DFT results

According to r²SCAN+rVV10, monoclinic Ba₂CuAgN (P2₁/m) has a 400–700 nm absorption cross section per volume of a sphere in water in the small-particle limit of 21 μm²/μm³ and a 700–1350 nm absorption cross section per volume of a sphere in water in the small-particle limit of 7.9 μm²/μm³. At the r2SCAN level, tetragonal MoPt₅Zn₄ (P4/mmm) shows a 400–700 nm absorption cross section per volume of a sphere in water in the small-particle limit of 17 μm²/μm³ and a 700–1350 nm absorption cross section per volume of a sphere in water in the small-particle limit of 4.0 μm²/μm³. At the r2SCAN level, tetragonal Mg₂Ir₅AlSi₂ (P4/mbm) shows a 400–700 nm absorption cross section per volume of a sphere in water in the small-particle limit of 20 μm²/μm³ and a 700–1350 nm absorption cross section per volume of a sphere in water in the small-particle limit of 5.5 μm²/μm³. At the r2SCAN level, cubic Mn₂CrGe (F4̄3m) shows a 400–700 nm absorption cross section per volume of a sphere in water in the small-particle limit of 13 μm²/μm³ and a 700–1350 nm absorption cross section per volume of a sphere in water in the small-particle limit of 5.9 μm²/μm³. At the r2SCAN level, orthorhombic Rh₅Al (Cmmm) shows a 400–700 nm absorption cross section per volume of a sphere in water in the small-particle limit of 9.5 μm²/μm³ and a 700–1350 nm absorption cross section per volume of a sphere in water in the small-particle limit of 2.1 μm²/μm³. According to r2SCAN, monoclinic Sr₂Mg₂Pd (C2/c) has a 400–700 nm absorption cross section per volume of a sphere in water in the small-particle limit of 40 μm²/μm³ and a 700–1350 nm absorption cross section per volume of a sphere in water in the small-particle limit of 5.1 μm²/μm³. At the r2SCAN level, tetragonal Ti₃Ni₄Al (P4/mmm) shows a 400–700 nm absorption cross section per volume of a sphere in water in the small-particle limit of 11 μm²/μm³ and a 700–1350 nm absorption cross section per volume of a sphere in water in the small-particle limit of 8.5 μm²/μm³. At the r2SCAN level, orthorhombic Ca₅CuAu₂ (Pbam) shows a 400–700 nm absorption cross section per volume of a sphere in water in the small-particle limit of 57 μm²/μm³ and a 700–1350 nm absorption cross section per volume of a sphere in water in the small-particle limit of 5.1 μm²/μm³. At the r2SCAN level, tetragonal Ti₄PdAu (P4/mmm) shows a 400–700 nm absorption cross section per volume of a sphere in water in the small-particle limit of 15 μm²/μm³ and a 700–1350 nm absorption cross section per volume of a sphere in water in the small-particle limit of 4.0 μm²/μm³. According to r2SCAN, Ba5LaPd4 (C2/m) has a 400–700 nm absorption cross section per volume of a sphere in water in the small-particle limit of 26 μm²/μm³ and a 700–1350 nm absorption cross section per volume of a sphere in water in the small-particle limit of 9.6 μm²/μm³. According to r2SCAN, orthorhombic La₂ZnAl₃ (Fmmm) has a 400–700 nm absorption cross section per volume of a sphere in water in the small-particle limit of 17 μm²/μm³ and a 700–1350 nm absorption cross section per volume of a sphere in water in the small-particle limit of 5.9 μm²/μm³. At the r2SCAN level, tetragonal ScIrZn₂ (I4/mmm) shows a 400–700 nm absorption cross section per volume of a sphere in water in the small-particle limit of 7.3 μm²/μm³ and a 700–1350 nm absorption cross section per volume of a sphere in water in the small-particle limit of 8.1 μm²/μm³. According to r2SCAN, Sn2AsS (R-3m) has a 400–700 nm absorption cross section per volume of a sphere in water in the small-particle limit of 8.4 μm²/μm³ and a 700–1350 nm absorption cross section per volume of a sphere in water in the small-particle limit of 5.7 μm²/μm³. At the r2SCAN level, tetragonal SrSc₂In₉ (P4/mmm) shows a 400–700 nm absorption cross section per volume of a sphere in water in the small-particle limit of 14 μm²/μm³ and a 700–1350 nm absorption cross section per volume of a sphere in water in the small-particle limit of 2.9 μm²/μm³. According to r2SCAN, hexagonal EuPt₄B (P6/mmm) has a 400–700 nm absorption cross section per volume of a sphere in water in the small-particle limit of 15 μm²/μm³ and a 700–1350 nm absorption cross section per volume of a sphere in water in the small-particle limit of 4.6 μm²/μm³. At the r2SCAN level, monoclinic CoFeS₄ (P2/m) shows a 400–700 nm absorption cross section per volume of a sphere in water in the small-particle limit of 8.6 μm²/μm³ and a 700–1350 nm absorption cross section per volume of a sphere in water in the small-particle limit of 3.5 μm²/μm³. At the r2SCAN level, Ba3Pd4Al2 (C2/m) shows a 400–700 nm absorption cross section per volume of a sphere in water in the small-particle limit of 27 μm²/μm³ and a 700–1350 nm absorption cross section per volume of a sphere in water in the small-particle limit of 6.1 μm²/μm³. At the r2SCAN level, tetragonal ScTiCu₄ZnAl (P4/mmm) shows a 400–700 nm absorption cross section per volume of a sphere in water in the small-particle limit of 18 μm²/μm³ and a 700–1350 nm absorption cross section per volume of a sphere in water in the small-particle limit of 6.2 μm²/μm³. According to r2SCAN, MoCrAl (I4mm) has a 400–700 nm absorption cross section per volume of a sphere in water in the small-particle limit of 8.6 μm²/μm³ and a 700–1350 nm absorption cross section per volume of a sphere in water in the small-particle limit of 2.9 μm²/μm³. At the r2SCAN level, Mg9In2Al (P4/mmm) shows a 400–700 nm absorption cross section per volume of a sphere in water in the small-particle limit of 7.0 μm²/μm³ and a 700–1350 nm absorption cross section per volume of a sphere in water in the small-particle limit of 1.6 μm²/μm³. At the r2SCAN level, orthorhombic CuAl (Cmcm) shows a 400–700 nm absorption cross section per volume of a sphere in water in the small-particle limit of 12 μm²/μm³ and a 700–1350 nm absorption cross section per volume of a sphere in water in the small-particle limit of 3.4 μm²/μm³. According to r2SCAN, tetragonal Zn₁₁In (I4₁/amd) has a 400–700 nm absorption cross section per volume of a sphere in water in the small-particle limit of 5.0 μm²/μm³ and a 700–1350 nm absorption cross section per volume of a sphere in water in the small-particle limit of 1.7 μm²/μm³. According to r2SCAN, orthorhombic Pd₅Al₆ (Immm) has a 400–700 nm absorption cross section per volume of a sphere in water in the small-particle limit of 29 μm²/μm³ and a 700–1350 nm absorption cross section per volume of a sphere in water in the small-particle limit of 3.2 μm²/μm³. According to r²SCAN+rVV10, triclinic Mg₂In₂Bi (P1̄) has a 400–700 nm absorption cross section per volume of a sphere in water in the small-particle limit of 7.1 μm²/μm³ and a 700–1350 nm absorption cross section per volume of a sphere in water in the small-particle limit of 2.3 μm²/μm³. At the r2SCAN level, Zr2RhSi (Pmc21) shows a 400–700 nm absorption cross section per volume of a sphere in water in the small-particle limit of 14 μm²/μm³ and a 700–1350 nm absorption cross section per volume of a sphere in water in the small-particle limit of 4.0 μm²/μm³. At the r2SCAN level, Sc3Zn2Ga (P4/mmm) shows a 400–700 nm absorption cross section per volume of a sphere in water in the small-particle limit of 15 μm²/μm³ and a 700–1350 nm absorption cross section per volume of a sphere in water in the small-particle limit of 3.9 μm²/μm³. At the r2SCAN level, monoclinic CaNi₃P₂ (C2/m) shows a 400–700 nm absorption cross section per volume of a sphere in water in the small-particle limit of 23 μm²/μm³ and a 700–1350 nm absorption cross section per volume of a sphere in water in the small-particle limit of 7.7 μm²/μm³. According to r2SCAN, tetragonal CaScIn₂ (P4/mmm) has a 400–700 nm absorption cross section per volume of a sphere in water in the small-particle limit of 17 μm²/μm³ and a 700–1350 nm absorption cross section per volume of a sphere in water in the small-particle limit of 7.3 μm²/μm³. At the r2SCAN level, YPdPtSn (F-43m) shows a 400–700 nm absorption cross section per volume of a sphere in water in the small-particle limit of 26 μm²/μm³ and a 700–1350 nm absorption cross section per volume of a sphere in water in the small-particle limit of 4.8 μm²/μm³. According to r2SCAN, trigonal ScPd₃In₂ (P3̄m1) has a 400–700 nm absorption cross section per volume of a sphere in water in the small-particle limit of 22 μm²/μm³ and a 700–1350 nm absorption cross section per volume of a sphere in water in the small-particle limit of 6.6 μm²/μm³. At the r2SCAN level, rhombohedral Y₈C₃Se₄S (R3̄m) shows a 400–700 nm absorption cross section per volume of a sphere in water in the small-particle limit of 13 μm²/μm³ and a 700–1350 nm absorption cross section per volume of a sphere in water in the small-particle limit of 11 μm²/μm³. According to r2SCAN, tetragonal Ta₅W₄Pt (P4/mmm) has a 400–700 nm absorption cross section per volume of a sphere in water in the small-particle limit of 13 μm²/μm³ and a 700–1350 nm absorption cross section per volume of a sphere in water in the small-particle limit of 3.8 μm²/μm³.